First-principles data

According to rev-vdW-DF2, BrClH2Sr2 (space group P4mm, tetragonal) has an effective mass of electrons of 0.53 m0.

At the RPBE level, S2Sc2Se (space group P-3m1, trigonal) shows an effective mass of electrons of 1.28 m0.

At the rev-vdW-DF2 level, Al2B2N3P (space group Pmm2, orthorhombic) shows an effective mass of electrons of 0.45 m0.

At the GFN1-xTB (tight binding) level, Mo2SeS3 (space group P3m1) (-0.8% biaxial strain in the (0001) plane) (remark: doubtful: it relaxed to a cell whose proportions differ from the given one's by over 8%) shows an effective mass of electrons of 0.83 m0.

According to GGA-PBE, GeO6Ti2 (space group C2, monoclinic) (remark: doubtful) has an effective mass of electrons of 1.84 m0.

At the r2SCAN meta-GGA level, B3In3N8Sc2 (space group Pm, monoclinic) shows an effective mass of electrons of 0.27 m0.

According to GGA-PBEsol, Al2As2InP (space group I-4m2, tetragonal) has an effective mass of electrons of 0.11 m0.

According to revPBE, O9Pb3Ti2Zr (space group Pm, monoclinic) (ε_biax = +2.25% in the (001) plane) (remark: doubtful) has an effective mass of electrons of 1.06 m0.

According to DFT-LDA, MnPS3 (space group C2/m, monoclinic) (ε_[010] = +1.5%, uniaxial) (remark: doubtful) has an effective mass of electrons of 2.02 m0.

According to GGA-PBE, ordered AlAs0.25P0.75 (space group P-43m, cubic) has an effective mass of electrons of 0.30 m0.

At the r2SCAN meta-GGA level, AsCaClSr (space group Pmmm, orthorhombic) shows an effective mass of electrons of 0.24 m0.

According to r2SCAN meta-GGA, layered perovskite Li2O7SrTa2 (space group I4/mmm, tetragonal) (at the lattice parameters of Li2CaTa2O7) has an effective mass of electrons of 0.44 m0.